At the DFT-r2SCAN level, interstitial Ni at the As core of the Frank partial of vacancy type in cubic GaAs in F-43m (b = 1/3⟨111⟩, ξ = ⟨110⟩, SF plane (111), best core geometry from the search, supercell length 16.0 Å per defect along the line) (remark: this method missed its lab check in Si; the clean core has a lower form, which was corrected for) shows an Eb to the dislocation (q = 0, Eb > 0 attractive) of 1.11 eV.
At the DFT-HSE06 level, Se on Si's site next to interstitial Ni in diamond cubic Si in Fd-3m (net spin 1 μB at charge +1 and 0 μB at charge 0) (remark: such energies were too low in their lab check) shows a vertical emission energy for radiative capture of an electron by the defect in charge state +1 of 0.29 eV, an optical ionization energy (vertical) for electron detrapping from charge 0 of 0.39 eV, an Eem^vert (h⁺ capture, initial q = 0) of 0.75 eV and a vertical excitation energy from the VBM to the defect level, initial charge state +1 of 0.85 eV.
According to optB86b-vdW on r2SCAN geometries, vacancy-mediated In diffusion in hexagonal WC in P-6m2 (replacing carbon, with a carbon-site vacancy as its partner) (remark: not checked against measurements; an upper bound; activation energies built on it missed their lab check) has an Em in the (001) plane of 3.17 eV, an upper bound on the barrier to 3D long-range migration, Em of 5.05 eV and an energy of the highest solute–vacancy exchange transition state above the lowest-energy solute–vacancy pair of 2.30 eV.
At the rev-vdW-DF2 level, the reaction SiH3CH3* → SiH2CH3* + H* on Si-terminated CoSi2(111) precovered with 3.4 acac per nm² (1.49 nm² cell, acac: acetylacetonate) (remark: this method missed its lab check on clean surfaces' barriers; the layer has a lower arrangement that the search missed) shows an Ea,app (from the gas-phase reactant) of 0.87 eV.
At the HSE06 on r2SCAN geometries level, an O atom (bonded to 2 In and 1 Ga; 2.77 Å from the defect) at an O vacancy holding one H (charge +1; as H on metal; the missing O was bonded to 1 In and 2 Ga; nearest metals Ga at 1.6 Å, In at 2.1 Å, Ga at 2.1 Å, In at 3.5 Å and Ga at 3.7 Å) in amorphous In-Ga-O with In:Ga = 1:1 (remark: such values missed their lab check; a learned potential made the glass) shows a ¹⁷O quadrupolar coupling constant C_Q of 5.90 MHz.
According to LAK on r2SCAN geometries, an O atom (bonded to 2 Ga and 1 Zn; 3.02 Å from the defect) at interstitial H (charge +1; as a hydroxyl; nearest metals Ga at 2.3 Å, Zn at 2.5 Å, Zn at 2.5 Å, Ga at 2.9 Å and Ga at 3.1 Å) in amorphous Ga-Zn-O with Ga:Zn = 2:1 (remark: such values missed their lab check; a learned potential made the glass) has a ¹⁷O quadrupolar coupling constant C_Q of 4.84 MHz.
According to rev-vdW-DF2, the reaction CH3OH* → CH3O* + H* on Mo(321) precovered with 9.0 CO per nm² (1.11 nm² cell) (remark: this method missed its lab check on clean surfaces' barriers; the layer has a lower arrangement that the search missed; the layer rearranges into a higher form than its reference, and a lower one may exist; the search may have missed a lower arrangement of the layer) has a transition-state energy relative to the adsorbed reactant of 0.75 eV and an ETS(covered) − ETS(clean), both relative to the gas phase of 0.30 eV.
According to RPBE, an In adatom on Ta(110) (remark: the same calculation in r2SCAN+rVV10 missed its lab check on barriers) has an adatom migration barrier for hopping in the most favorable direction of 0.054 eV.
At the optB88-vdW on rev-vdW-DF2 geometries level, an ordered monolayer of the alcohol C8H18O (R-OH → RO* + H*, R = octyl, H* on a surface anion) on adsorbate-free GaN(10-10) (coverage 2.43 molecules nm⁻², 2 per surface cell) (remark: not checked against measurements) shows an energy change per molecule on reaction of the gas with the uncoated surface (negative if energy is released) of -3.26 eV.
According to DFT-HSE06, Mg on B's site in BN in F-43m (charge +1, spin 1, about C3v symmetry, nucleus: N with 4 B at 1.55 to 1.57 Å, 2.37 Å from the atom with the most spin, mean of 3 alike) (remark: probably depends on the cell's size) has a ¹⁴N HFC principal value Aii (lowest in magnitude) of -0.01 MHz, a principal component of A(¹⁴N) with the second-largest magnitude of 0.04 MHz, a principal ¹⁴N hyperfine coupling constant of largest magnitude of 4.51 MHz and a part of the ¹⁴N hyperfine constant a_iso due to core-electron spin polarization of -1.50 MHz.
According to DFT (LDA), wurtzite ZnO with Li on 25% of the cation sites and In on 25% of the cation sites (stress-free, one quasi-random Zn24Li12In12O48 cell, uniform polarization reversal through the layered hexagonal structure) (remark: not checked against measurements) has an energy barrier to polarisation reversal, ΔEb of 45.9 meV per formula unit, a total energy change on polarization reversal with the dopant configuration frozen of 3.0 meV per formula unit and a half the switched polarization along c of 72.2 μC/cm2.
According to DFT-HSE06, the Si_Hf–Nb_Hf complex in monoclinic HfO2 (charge -1, spin 1, about C1 symmetry, nucleus: Nb with 7 O at 2.10 to 2.31 Å, part of the defect and with the most spin) (remark: not checked against measurements) has a ⁹³Nb quadrupole coupling constant e²Qq/h of -59.3 MHz and an asymmetry parameter η of 0.75.